{"formula": "rutile NbO₂", "sg": "P4₂/mnm", "case": "on the lattice of MoO2", "xc": "PBEsol", "lowest optical phonon frequency at Γ (imaginary shown as negative) [cm^-1]": -67.46}
{"formula": "Sc₅Y₃N₈ (scandium yttrium nitride)", "sg": "P4mm", "xc": "PBEsol", "lowest optical phonon frequency at Γ (imaginary shown as negative) [cm^-1]": 61.70}
{"formula": "2H-WSe₂", "sg": "P6₃/mmc", "case": "+2.25% biaxial strain in the (0001) plane, other dimensions held", "xc": "rev-vdW-DF2", "lowest optical phonon frequency at Γ (imaginary shown as negative) [cm^-1]": 20.37}
{"formula": "At2 H1 La1", "sg": "P6₃/mmc", "xc": "r2SCAN+D3(BJ)", "lowest optical phonon frequency at Γ (imaginary shown as negative) [cm^-1]": 12.99}